First-principles data

ordered Hf0.5Zr0.5O2 (#7), Al_Hf-Sc_Hf associate, spin-1/2 center of approximate C1 symmetry in the -1 charge state, polar o-phase, Hf and Zr ordered on alternate (001) planes / HSE06 (remark: this charge is never the stable one) / sum of Al atomic spin populations -0.01 electrons / sum of Hf atomic spin populations 0.00 electrons / sum of O atomic spin populations 1.02 electrons / sum of Sc atomic spin populations 0.00 electrons / sum of Zr atomic spin populations -0.01 electrons
C2H5-precovered (5.7 nm⁻²), Al-terminated Al3Ti(110) with adsorbed TiI4, lateral cell area: 1.4 nm² / rev-vdW-DF2 (remark: this method missed its lab check on clean surfaces; it binds differently on the clean surface) / shift in adsorption energy vs. the clean surface (positive if weaker) 1.95 eV
CF2CCHCCF* → CCCHCCF2* + F*, Al/Cu-terminated θ-CuAl2(101) / optB88-vdW//rev-vdW-DF2 (remark: not checked against measurements) / reaction energy relative to isolated adsorbed species, without coadsorbate interactions -1.85 eV
an O vacancy near the interface of SiO2 on the polar faces of GaN, 6.1 Å into the amorphous SiO2 from interface 1, the Ga face, (0001), of GaN against SiO2, total charge 0, reaction: Si-Si + a free H atom → Si• + H-Si, or a bridge of H / r2SCAN+rVV10 (remark: one path at one site in one model; a doubtful saddle; no saddle lies above both ends; not checked against measurements) / energy of the transition state relative to the neutral site alone and a free H atom -0.17 eV
a free-standing (0001) film of 7 cation layers cut from wurtzite (P63mc) ZnO, 2×2 cell, with 2 × (OH⁻ added on the positive face and H⁺ added on the negative face), doped with 1 Ga for Zn and 1 N for O per 36 Å² cell, dopants in the outermost cation layer at the polarization's positive face / r2SCAN+rVV10 (remark: not checked against measurements) / shortest Ga–N distance 3.72 angstrom / mean change in the vectors of bonds distant from the dopant sites 0.01 angstrom
EtSH adsorbed on bare Cu(110), coverage 0.93 per nm², intact / r2SCAN+rVV10 / Bader charge on the adsorbate (net, positive for electron loss) 0.03 e / ΔWF on adsorption -1.01 eV
ZrC (#225), lithium diffusion via vacancies, replacing zirconium, with a zirconium-site vacancy as its partner / r2SCAN (remark: not checked against measurements) / vacancy–solute binding energy, positive for attraction 2.88 eV
monoclinic HfO2 (P21/c), W on Hf's site next to a vacancy of O, charge -1, spin 3/2, on the O site with 3 Hf at a mean 2.08 Å, about C1 symmetry, nucleus: O with 3 Hf at 2.08 to 2.14 Å, 2.82 Å from the atom with the most spin / HSE06 / l = 1 component of the spin population in the atom's PAW sphere 0.011 electrons
Ag-doped tetragonal (P42/nmc) HfO2 with Ag on 6.25% of cation sites and compensating vacancies on 4.69% of O sites, no applied stress, one SQS realization with cell contents Hf30Ag2O61 / HSE06 (remark: not checked against measurements; the tetragonal cell is distorted, and is tetragonal only on average) / shortest cell edge in the pseudocubic setting 5.099 angstrom / pseudocubic lattice parameter b_pc, with a_pc ≤ b_pc ≤ c_pc 5.102 angstrom / longest pseudocubic lattice parameter 5.142 angstrom
SiO2(101) (α-cristobalite, single SiOH: 4.9 nm⁻²), Zr atom (in C6H17N3Zr; bonded to 3 N, and to 2 O of the surface) of the adsorbed product of the step O-Zr(NMe2)3* + H → O-Zr(NMe2)2(NMeCH2)* + H2 (earlier: Zr(NMe2)4 binds at O-H and loses NMe2 as HNMe2), adsorbate coverage of 0.61 per nm² / r2SCAN on r2SCAN+rVV10 geometries (remark: the product may have lower forms) / net Bader charge of the zirconium atom in the ground state 2.40 e / Bader charge of Zr with the core hole (hole charge included) 2.28 e / local spin moment m_s(Zr) in the ground state 0.19 μ_B / local spin moment of Zr in the presence of the core hole 0.60 μ_B / ΔN_Bader of the adsorbate (core-hole state minus ground state, overestimates charge transfer) 0.19
amorphous mixed oxide of indium, gallium and zinc in the atomic proportions 1:2:1, H atom (neighbours Ga at 1.56 Å (which has 3 O); nearest O at 2.59 and 2.62 Å) at interstitial H (charge -1; as H on metal; nearest metals Ga at 1.6 Å, Zn at 2.6 Å, Ga at 2.8 Å, Zn at 2.9 Å and In at 3.0 Å) / r2SCAN (remark: such values missed their lab check, which had only other elements; a learned potential made the glass; usually not the lowest form at this charge; includes a lasting rearrangement of the glass) / NQCC C_Q for ²H 0.078 MHz / EFG tensor asymmetry 0.05
C replacing O, plus added H, near the interface of an amorphous HfO2 layer on amorphous InGa3Zn2O8, in the amorphous InGa3Zn2O8, 1.9 Å away from interface 1 / r2SCAN (remark: one site in one model; includes a wider rearrangement of the stack; an unsure charge correction; the passivant doesn't stay bonded at the defect; not checked against measurements) / E_b(H) referenced to H interstitial 4.9 Å inside a-InGa3Zn2O8, bound > 0, E_F = E_V of a-InGa3Zn2O8 -0.33 eV / H binding energy relative to interstitial H 4.9 Å into a-InGa3Zn2O8, positive if bound, E_F at midgap of a-InGa3Zn2O8 -0.33 eV / H binding energy relative to interstitial H 4.9 Å into a-InGa3Zn2O8, positive if bound, E_F at the CBM of a-InGa3Zn2O8 -0.33 eV
adsorbate-free rutile SnO2(110), band of the skeletal bend at Sn bonded to six O (mixed with the Hf-O stretch of O bonded to Hf and three Sn; skeletal bend at Hf bonded to three Cl and three O; one mode per cell) at the reacting site after the step HfCl4 → HfCl3* + Cl*, A_cell = 1.3 nm² / rev-vdW-DF2 (remark: not checked against measurements; the product may have lower forms; less sure, as it couples to atoms that were held) / absolute IR intensity A per cell (E-field perpendicular to the surface) 5.0 km/mol
breaking of the Sn-O bond in a cluster model of SnO2, Sn(OH)3-OSn(OH)3, on reaction with F⁻ in the aqueous phase, 6 extra explicit H2O, [etchant] = 1 M, incoming ligand coordinates to the metal first / LC-ωPBE-D3(BJ)/SMD//B3LYP-D4 (remark: this method missed its lab check; includes the metal's uptake of water; the metal may hold too few waters; forms with a further bridge, which can be much lower, were left out) / Gibbs free energy change at 25 °C from the separated reactants to transition state 1 (Sn-F bond-forming step) -78.6 kJ mol⁻¹ / G(intermediate) − G(separated reactants) at 25 °C (bond intact, new non-aqua ligand on the metal) -134.4 kJ mol⁻¹ / Gibbs free energy of the product complex relative to the separated reactants at 25 °C -126.5 kJ mol⁻¹
free-standing (-111) slab of monoclinic (P21/c) Hf0.5Zr0.5O2 with 6 cation layers, Hf and Zr in alternate planes, bare, doped with 1 Y for Hf and 1 interstitial H per 44 Å² cell, dopants in the outermost cation layer / r2SCAN+rVV10 (remark: not checked against measurements; the k-mesh can miss a band edge) / ionization energy (IE) on the side nearer the dopant atoms 5.89 eV / ionization potential on the side away from the dopants 6.83 eV / surface electron affinity on the side of the slab closer to the dopants 1.95 eV / E_vac − E_CBM at the far surface 2.89 eV / calculated bandgap energy (counting any surface states) 3.9 eV
N2H4* → NH2NH* + H* on Mo(321) precovered with 9.0 CO/nm², lateral cell area: 1.11 nm² / optB88-vdW//rev-vdW-DF2 (remark: the same calculation in rev-vdW-DF2 missed its lab check on clean surfaces' barriers; the layer has a lower arrangement that the search missed; counts from the reactant's rearranged layer; the search may have missed a lower arrangement of the layer) / TS energy shift, covered minus clean surface, gas-referenced 0.13 eV
the reaction Al(CH3CH(CH2)CH3)(EtCp)* → Al(CH3CH(CH2)CH3)* + (EtCp)* on Al-terminated Ni2Al3(10-11) / RPBE//rev-vdW-DF2 (remark: an adsorbate's ring lies on the surface, and has nearly left its metal; no saddle, as the path falls straight to the products) / peak energy of the proposed reaction pathway with respect to the adsorbed reactant 0.03 eV
Mn_2 cluster on the clean InP(110) surface, most stable structure located, not reacted with the substrate / PBEsol (remark: the same calculation in r2SCAN+rVV10 missed its lab check; an atom lies within the surface; a much lower form may have been missed; rests on an intact structure that is metastable against reacting with the surface; the heaped form may be barely stable, or a saddle) / E_b = (E_slab + n E_atom − E_cluster/slab)/n 3.15 eV
amorphous indium gallium oxide with an atomic In:Ga ratio of 1:5, Ga atom (bonded to 4 O at 1.83 to 1.92 Å), defect-free quenched configuration #7 / r2SCAN with semicore states (remark: such values missed their lab check; a learned potential made the glass) / ⁷¹Ga quadrupole coupling constant (C_Q) 21.3 MHz
Si vacancy with added 3 H near the interface of pseudomorphic Si0.5Ge0.5 on Si(001), 3.4 Å from interface 1 on the Si side / HSE06 (remark: one site in one model; not checked against measurements) / E_b relative to 3 free H atoms (positive if bound), at fixed charge q = +1 9.04 eV / E_b relative to 3 free H atoms (positive if bound), at fixed charge q = 0 9.01 eV / E_b relative to 3 isolated H atoms (E_b > 0 if bound), E_F at the valence band maximum of Si0.5Ge0.5 9.01 eV / E_b relative to 3 isolated H atoms (E_b > 0 if bound), E_F at midgap of Si0.5Ge0.5 8.85 eV / E_bind (positive = bound) referenced to 3 H atoms in vacuum, E_F = E_C of Si0.5Ge0.5 8.43 eV
amorphous gallium zinc oxide with an atomic Ga:Zn ratio of 5:1, O atom (bonded to 3 Ga; 3.32 Å from the defect) at interstitial H (charge -1; as a hydroxyl; nearest metals Ga at 2.2 Å, Zn at 2.5 Å, Ga at 2.5 Å, Ga at 2.7 Å and Ga at 3.1 Å) / r2SCAN (remark: not checked against measurements; a learned potential made the glass; metals trap two of the electrons; includes a lasting rearrangement of the glass; without the cell's charged background, about 0.2 eV higher per unit of positive charge; with the core hole its sign may differ) / initial-state chemical shift of the O 1s binding energy from its mean in the defect-free film 0.36 eV / change in the atom's initial-state O 1s binding energy on introducing the defect -0.60 eV
monoclinic ZrO2, Ca_Zr-Ti_Zr associate, charge -1, spin 1/2, about C1 symmetry, nucleus: Zr with 7 O at 1.99 to 2.35 Å, 2.19 Å from the atom with the most spin / DD-PBE0 on HSE06 geometries (remark: this charge is never the stable one; the isotropic part lacks core polarization) / ⁹¹Zr dipolar hyperfine term T (A∥ = a_iso + 2T) -0.60 MHz
NiCl2(10-14), reaction Ni* + 2 Cl* + Hacnac(g) → Ni vacancy + NiCl(acnac)(g) + HCl(g) (acnac = 4-iminopent-2-en-2-olate) at a top Ni atom (originally bonded to 5 Cl), A = 1.44 nm² per surface cell / RPBE//r2SCAN+rVV10 (remark: r2SCAN+rVV10 missed its lab check on which materials etch; another spin state is close in energy) / overall reaction energy, normalised to the number of atoms removed 1.28 eV
wurtzite GaN (#186), Ca_Ga-Cd_Ga associate, total magnetization (μB): 1 for q = -1, 0 for q = -2, metastable minimum for q = -2 / HISS (remark: the pair isn't bound at some charges; such values missed their lab check) / emission linewidth at 0 K for electron capture by the -1 charge state 0.41 eV / photoluminescence linewidth at 0 K for recombination of a valence-band hole with the defect in charge state -2 0.38 eV